DFT results

r²SCAN+rVV10 predicts that a gain peak (mostly the bend of OH bonded to Si) in the infrared difference spectrum (after less before, reacting groups only, field normal to the surface, 20 cm-1 line width) of the step O-H* + Hf(NEtMe)4 → O-Hf(NEtMe)3* + HNEtMe on amorphous SiO2 slab bearing 4.1 OH per square nanometer of surface (simulation cell of 1.5 nm²) (remark: not checked against measurements; one small patch, and a learned potential made the glass; the product may have lower forms) has an infrared intensity gained (per cell, as that of one line of the same height) of 17 km/mol. r²SCAN+rVV10 gives a gain peak (mostly the antisymmetric Ge-H stretch of GeH3 bonded to Si) in the infrared difference spectrum (after less before, reacting groups only, field normal to the surface, 20 cm-1 line width) of the step GeH4(g) → GeH3* + H* (at the two atoms of one dimer (bare Si and bare Si)) on clean, 2×1-reconstructed (001) face of silicon (simulation cell of 2.4 nm²) (remark: not checked against measurements; this method's intensities are noisy on Si and Ge, and weak ones by twofold or more; the product may have lower forms) an infrared intensity gained (per cell, as that of one line of the same height) of 20 km/mol.